Calculated properties

* Ag$_{3}$NiLa$_{4}$ (No. 123): r²SCAN ħω_p (intraband, unscreened) 4.46 eV, minimum Drude plasma frequency over polarization directions 4.20 eV, lowest plasmon energy 10.88 eV, −ε$_{1}$/ε$_{2}$ at 633 nm 0.15, solar absorptivity of the opaque material 42 %, VLT (10 nm film) 31 %